DFT results

At the PBEsol+SOC level, Bi3Se4 in R-3m, #166 shows a phonon energy ħω below which 50% of the resistivity ρ(77 K) arises of 11 meV.

According to DFT (r2SCAN), RuPdP in F-43m, #216 has a phonon energy ħω below which 50% of the resistivity ρ(77 K) arises of 16 meV.

According to DFT (r2SCAN), La2Ru5Ga9 in I4/mmm, #139 has a phonon energy ħω below which 50% of the resistivity ρ(77 K) arises of 14 meV.

At the DFT (r2SCAN) level, C15 CaPt2 in Fd-3m, #227 shows a phonon energy ħω below which 50% of the resistivity ρ(77 K) arises of 9.5 meV.

At the DFT (r2SCAN) level, PdAg2 in C2/m, #12 shows a phonon energy ħω below which 50% of the resistivity ρ(77 K) arises of 14 meV.

According to PBEsol+SOC, SrHg2In2 in I4/mmm, #139 has a phonon energy ħω below which 50% of the resistivity ρ(77 K) arises of 5.0 meV.

According to DFT (r2SCAN), TbAu2Al2 in P4/nmm, #129 has a phonon energy ħω below which 50% of the resistivity ρ(77 K) arises of 8.7 meV.

According to PBEsol+SOC, Sc2AsTe in R-3m, #166 has a phonon energy ħω below which 50% of the resistivity ρ(77 K) arises of 15 meV.